DFT results

[transition-state theory on optB88-vdW//r²SCAN+rVV10] amorphous HfO₂ with 6.7×10¹⁴ OH/cm², Hf(NO3)4 adsorbed on a full inhibitor layer of acetic acid (bound by AcOH + OH* → C2H3O2* + H2O; 6.7 per nm²), lateral cell area: 1.19 nm² (remark: not checked against measurements; one patch of a glass that a learned potential made; with estimated vibrations): Ea(molecular desorption, 250 °C) in the Arrhenius rate law = 1.68 eV, decadic logarithm of the molecular desorption rate constant in s⁻¹ at 150 °C = -0.2, decadic logarithm of the molecular desorption rate constant in s⁻¹ at 250 °C = 3.6, decadic logarithm of the molecular desorption rate constant in s⁻¹ at 350 °C = 6.2
[transition-state theory on rev-vdW-DF2//r²SCAN+rVV10] bare TiN(100), MoO2Cl2 adsorbed on a full inhibitor layer of benzaldehyde (bound by benzaldehyde → benzaldehyde*; 2.2 per nm²), less one molecule per cell,, 1.78 nm² cell (remark: not checked against measurements; with estimated vibrations): Ea(molecular desorption, 400 °C) in the Arrhenius rate law = 3.98 eV, decadic logarithm of the molecular desorption rate constant in s⁻¹ at 250 °C = -19.2, decadic logarithm of the molecular desorption rate constant in s⁻¹ at 400 °C = -10.7, decadic logarithm of the molecular desorption rate constant in s⁻¹ at 550 °C = -5.3
[transition-state theory on optB88-vdW//r²SCAN+rVV10] pristine W(110), Hf(NO3)4 adsorbed on a full inhibitor layer of aniline (bound by aniline → C6H6N* + ½ H2; 2.7 per nm²), lateral cell area: 1.48 nm² (remark: not checked against measurements; the adsorbed precursor is ionized, so this holds only at about one per cell; with estimated vibrations): Ea(molecular desorption, 250 °C) in the Arrhenius rate law = 1.32 eV, decadic logarithm of the molecular desorption rate constant in s⁻¹ at 150 °C = 2.0, decadic logarithm of the molecular desorption rate constant in s⁻¹ at 250 °C = 5.0, decadic logarithm of the molecular desorption rate constant in s⁻¹ at 350 °C = 7.0
[transition-state theory on rev-vdW-DF2//r²SCAN+rVV10] pristine Cu(111), tricarbonyl(trimethylenemethane)ruthenium adsorbed on a full inhibitor layer of (dimethylamino)dimethyl(octyl)silane (bound by SiMe2(nOct)(NMe2) → SiC12H28N* + ½ H2; 1.3 per nm²), less one molecule per cell,, lateral cell area: 1.48 nm² (remark: not checked against measurements; with estimated vibrations): Ea(molecular desorption, 250 °C) in the Arrhenius rate law = 0.63 eV, decadic logarithm of the molecular desorption rate constant in s⁻¹ at 150 °C = 10.5, decadic logarithm of the molecular desorption rate constant in s⁻¹ at 250 °C = 12.0, decadic logarithm of the molecular desorption rate constant in s⁻¹ at 350 °C = 12.9
[transition-state theory on HSE06-D3(BJ)//r²SCAN+rVV10] α-cristobalite SiO₂(101) surface with 4.9 NH₂ groups per nm², MoOCl4 adsorbed, lateral cell area: 1.63 nm² (remark: not checked against measurements; the slab has a lower form; the surface is metastable, as it has a lower form): Ea(molecular desorption, 250 °C) in the Arrhenius rate law = 1.25 eV, decadic logarithm of the molecular desorption rate constant in s⁻¹ at 150 °C = 2.8, decadic logarithm of the molecular desorption rate constant in s⁻¹ at 250 °C = 5.6, decadic logarithm of the molecular desorption rate constant in s⁻¹ at 350 °C = 7.5, decadic logarithm of the molecular desorption rate constant in s⁻¹ at 450 °C = 8.9
[transition-state theory on optB88-vdW//r²SCAN+rVV10] pristine Mo(110), MoCl5 adsorbed on a full inhibitor layer of iodoethane (bound by EtI → C2H5* + I*; 2.6 per nm²), less one molecule per cell,, lateral cell area: 1.54 nm² (remark: not checked against measurements; the inhibitors move aside, over an unknown barrier; with estimated vibrations): Ea(molecular desorption, 400 °C) in the Arrhenius rate law = 4.48 eV, decadic logarithm of the molecular desorption rate constant in s⁻¹ at 250 °C = -25.1, decadic logarithm of the molecular desorption rate constant in s⁻¹ at 400 °C = -15.5, decadic logarithm of the molecular desorption rate constant in s⁻¹ at 550 °C = -9.4
[transition-state theory on r²SCAN+rVV10] pristine Ru(0001), bis(hexafluoroacetylacetonato)copper adsorbed on a full inhibitor layer of aniline (bound by aniline → C6H6N* + ½ H2; 1.9 per nm²), less one molecule per cell,, lateral cell area: 1.57 nm² (remark: not checked against measurements; with estimated vibrations): Ea(molecular desorption, 250 °C) in the Arrhenius rate law = 3.97 eV, log10 of the prefactor of molecular desorption in s⁻¹ at 250 °C = 21.3, decadic logarithm of the molecular desorption rate constant in s⁻¹ at 150 °C = -26.0, decadic logarithm of the molecular desorption rate constant in s⁻¹ at 250 °C = -16.9, decadic logarithm of the molecular desorption rate constant in s⁻¹ at 350 °C = -10.8
[transition-state theory on HSE06-D3(BJ)//r²SCAN+rVV10] amorphous Al₂O₃ with 7.2×10¹⁴ OH/cm², MoO2Cl2 adsorbed on a full inhibitor layer of (dimethylamino)dimethyl(octyl)silane (bound by SiMe2(nOct)(NMe2) + H* → SiC10H23* + C2H7N; 2.7 per nm²), lateral cell area: 1.11 nm² (remark: not checked against measurements; one patch of a glass that a learned potential made; the slab has a lower form; with estimated vibrations): Ea(molecular desorption, 400 °C) in the Arrhenius rate law = 0.62 eV, decadic logarithm of the molecular desorption rate constant in s⁻¹ at 250 °C = 10.4, decadic logarithm of the molecular desorption rate constant in s⁻¹ at 400 °C = 11.8, decadic logarithm of the molecular desorption rate constant in s⁻¹ at 550 °C = 12.6
[transition-state theory on r²SCAN+rVV10] amorphous MoO3 with 4.1 OH per nm² (a model of molybdenum's native oxide), H2O adsorbed on a full inhibitor layer of 3-hexyne (bound by hexyne + H* → C6H11*; 2.7 per nm²), 1.46 nm² cell (remark: this method missed its lab check on layers' densities and losses; one patch of a glass that a learned potential made): Ea(molecular desorption, 250 °C) in the Arrhenius rate law = 0.86 eV, log10 of the prefactor of molecular desorption in s⁻¹ at 250 °C = 16.5, decadic logarithm of the molecular desorption rate constant in s⁻¹ at 150 °C = 6.3, decadic logarithm of the molecular desorption rate constant in s⁻¹ at 250 °C = 8.3, decadic logarithm of the molecular desorption rate constant in s⁻¹ at 350 °C = 9.6, decadic logarithm of the molecular desorption rate constant in s⁻¹ at 450 °C = 10.5
[transition-state theory on HSE06-D3(BJ)//r²SCAN+rVV10] a-Si₃N₄ surface bearing 4.3 NH₂ groups and 4.3 NH groups per nm², bis(acetylacetonato)dicarbonylruthenium adsorbed, lateral cell area: 2.33 nm² (remark: not checked against measurements; one patch of a glass that a learned potential made; the slab has a lower form): Ea(molecular desorption, 250 °C) in the Arrhenius rate law = 1.05 eV, decadic logarithm of the molecular desorption rate constant in s⁻¹ at 150 °C = 7.1, decadic logarithm of the molecular desorption rate constant in s⁻¹ at 250 °C = 9.5, decadic logarithm of the molecular desorption rate constant in s⁻¹ at 350 °C = 11.1, decadic logarithm of the molecular desorption rate constant in s⁻¹ at 450 °C = 12.2